DFT results

scalar-relativistic ωB97M-V gives a pair of neutral Sn and Pb atoms in vacuum (lowest-lying state found, measured from the free-atom dissociation limit) (remark: not checked against measurements; lacks spin-orbit coupling, which matters here) a two-body interaction energy at 1.2 Å separation of 145.9 eV, a two-body interaction energy at 1.3 Å separation of 93.98 eV, a two-body interaction energy at 1.4 Å separation of 60.86 eV, a two-body interaction energy at 1.5 Å separation of 39.48 eV, a two-body interaction energy at 1.6 Å separation of 25.50 eV and a two-body interaction energy at 1.8 Å separation of 10.15 eV.
DFT (LDA) gives Ruddlesden-Popper Sr3Ti2O7 in which La occupies 1 of the Sr sites and Al occupies 1 of the Ti sites in each 2-formula-unit cell (lowest arrangement found, stress-free, space group Pm, the ideal Ruddlesden-Popper cell's axes a ≤ b, single domain at 0 K and fixed strain) (remark: the same calculation in r2SCAN+rVV10 missed its lab check; a very soft mode makes the permittivity uncertain along one axis; functionals disagree on whether it's polar; its symmetry isn't settled) a smallest principal value of the zero-frequency dielectric tensor of 28.4, a middle eigenvalue of ε_static of 62.7 and an ε_static (largest eigenvalue) of 147.
rev-vdW-DF2 gives CH3Cl* on TiSi2(131) (C54 phase, Si/Ti termination, cell with a < b < c) a d_min(Cl–Ti), adsorbate Cl to surface Ti of 2.53 angstrom, a d(C–H) in the adsorbate of 1.09 angstrom and a d(C–Cl) in the adsorbate of 1.82 angstrom.
r²SCAN on r²SCAN+rVV10 geometries gives a C atom (in C12H14Hf; bonded to 3 H and C; one of 2 alike) of the adsorbed product of the step O-Hf(MeCp)2(OMe)* + H → O-Hf(MeCp)2* + MeOH (earlier: Hf(MeCp)2Me(OMe) binds at O-H and loses Me as CH4) on (101) surface of α-cristobalite SiO2 with a single-silanol density of 4.9 nm⁻² (surface concentration Γ = 0.61 nm⁻²) (remark: the product may have lower forms) a net Bader charge of the carbon atom in the ground state of 0.06 e, a Bader atomic charge q(C) in the core-hole final state, hole charge counted of -1.09 e, an adsorbate's uptake of Bader electrons in response to core ionisation (overstates the charge transfer) of 0.05 and a highest minus lowest initial-state C 1s core-level shift (CLS) among like atoms of 0.25 eV.